Q: What does HSE06, as a correction to r²SCAN+rVV10 give for the (001) facet of Bi4BaLi2O12 (space group C2/m)?
A: The ionisation energy by HSE06 is 8.19 eV and the electron affinity by HSE06 at the most stable face is 5.52 eV.